We ran r2SCAN+rVV10 on a tetragonal P4mm KNbO3(001) ferroelectric capacitor with Rh(001) electrodes under short-circuit boundary conditions (16 cation planes thick, ending in NbO2 below and KO above, fcc Rh strained to fit the film, abrupt single-domain model, polarized toward the top interface, at the interface that the polarization points toward) (remark: not checked against measurements) and found that its interfacial O–Rh contact density (O in the film, Rh in the electrode) is 6.3 per nm², its minimum O(film)–Rh(electrode) interatomic distance d_min is 2.21 Å, its mean contact distance between the film's oxygen and the electrode's rhodium atoms is 2.21 Å, its interfacial K–Rh contact density (K in the film, Rh in the electrode) is 31.7 per nm², its minimum K(film)–Rh(electrode) interatomic distance d_min is 2.71 Å and its mean contact distance between the film's potassium and the electrode's rhodium atoms is 3.50 Å.